{"compound": "MgTl₂GeCl₆", "space_group": "R3̄, rhombohedral", "method": "r²SCAN+rVV10 shifted to the HSE06 gap", "energy at which direct absorption first reaches 1 per micrometre [eV]": 4.37, "calculated blueshift of the absorption onset from the bandgap [eV]": 0.19, "energy at which direct absorption first reaches 10 per micrometre [eV]": 4.49, "absorption coefficient at 589 nm from direct transitions [per μm]": 0.00, "theoretical maximum power conversion efficiency of a 0.5 μm thick solar cell from direct absorption [%]": 0.0}
{"compound": "VRb₃Cs₃Br₈", "space_group": "R3̄m, rhombohedral", "method": "r²SCAN+U+rVV10 shifted to the HSE06 gap", "energy at which direct absorption first reaches 1 per micrometre [eV]": 5.27, "calculated blueshift of the absorption onset from the bandgap [eV]": 1.74, "energy at which direct absorption first reaches 10 per micrometre [eV]": 5.70, "absorption coefficient at 589 nm from direct transitions [per μm]": 0.00, "theoretical maximum power conversion efficiency of a 0.5 μm thick solar cell from direct absorption [%]": 0.0}
{"compound": "ThCaLi₂S₄", "space_group": "P2/m, monoclinic", "method": "r²SCAN shifted to the HSE06 gap", "energy at which direct absorption first reaches 1 per micrometre [eV]": 3.67, "calculated blueshift of the absorption onset from the bandgap [eV]": 0.72, "energy at which direct absorption first reaches 10 per micrometre [eV]": 4.03, "absorption coefficient at 589 nm from direct transitions [per μm]": 0.00, "theoretical maximum power conversion efficiency of a 0.5 μm thick solar cell from direct absorption [%]": 1.2}
{"compound": "UO2(SeO4)", "space_group": "P21/c", "method": "r²SCAN shifted to the HSE06 gap", "energy at which direct absorption first reaches 1 per micrometre [eV]": 4.45, "calculated blueshift of the absorption onset from the bandgap [eV]": 0.06, "energy at which direct absorption first reaches 10 per micrometre [eV]": 4.62, "absorption coefficient at 589 nm from direct transitions [per μm]": 0.00, "theoretical maximum power conversion efficiency of a 0.5 μm thick solar cell from direct absorption [%]": 0.0}
{"compound": "Mg₂KRb₂H₇", "space_group": "I4/mmm, tetragonal", "method": "r²SCAN shifted to the HSE06 gap", "energy at which direct absorption first reaches 1 per micrometre [eV]": 4.64, "calculated blueshift of the absorption onset from the bandgap [eV]": 0.23, "energy at which direct absorption first reaches 10 per micrometre [eV]": 5.03, "absorption coefficient at 589 nm from direct transitions [per μm]": 0.00, "theoretical maximum power conversion efficiency of a 0.5 μm thick solar cell from direct absorption [%]": 0.0}
{"compound": "TaBaFrS₄", "space_group": "P2₁/m, monoclinic", "method": "r²SCAN+rVV10 shifted to the HSE06 gap", "energy at which direct absorption first reaches 1 per micrometre [eV]": 3.67, "calculated blueshift of the absorption onset from the bandgap [eV]": 0.10, "energy at which direct absorption first reaches 10 per micrometre [eV]": 4.04, "absorption coefficient at 589 nm from direct transitions [per μm]": 0.00, "theoretical maximum power conversion efficiency of a 0.5 μm thick solar cell from direct absorption [%]": 0.6}
{"compound": "SrLiBS₃", "space_group": "Pnma, orthorhombic", "method": "r²SCAN shifted to the HSE06 gap", "energy at which direct absorption first reaches 1 per micrometre [eV]": 3.74, "calculated blueshift of the absorption onset from the bandgap [eV]": 0.33, "energy at which direct absorption first reaches 10 per micrometre [eV]": 4.38, "absorption coefficient at 589 nm from direct transitions [per μm]": 0.00, "theoretical maximum power conversion efficiency of a 0.5 μm thick solar cell from direct absorption [%]": 0.6}
{"compound": "CuSeO4", "space_group": "Pnma", "method": "r²SCAN shifted to the HSE06 gap", "energy at which direct absorption first reaches 1 per micrometre [eV]": 4.00, "calculated blueshift of the absorption onset from the bandgap [eV]": 0.02, "energy at which direct absorption first reaches 10 per micrometre [eV]": 4.02, "absorption coefficient at 589 nm from direct transitions [per μm]": 0.00, "theoretical maximum power conversion efficiency of a 0.5 μm thick solar cell from direct absorption [%]": 0.0}